Simulation summary

Zr6CN2(10-10) (P-31m), 9.8 Å film / LDA / work function 3.27 eV